Computed values

At the GGA-PBEsol level, the (110) surface of rutile SnO2 (space group P42/mnm) (16.8 Å film) shows a surface energy γ of 1.19 J/m^2.
According to r2SCAN meta-GGA, the (010) face of CoCuGaAs (cobalt copper gallium arsenide) (space group #31) (thickness t = 5.8 Å) has a surface energy γ of 1.69 J/m^2.
At the PBE+D3(BJ) level, CuPt-ordered Ga2PAs(11-20) (space group #160) (thickness t = 8.0 Å) (remark: doubtful: it includes the strain energy of another functional's geometry) shows a surface energy γ of 0.87 J/m^2.
At the GGA-PBEsol level, Ti2Pt2GeSi(11-20) (space group #160) (thickness t = 8.3 Å) shows a surface energy γ of 2.21 J/m^2.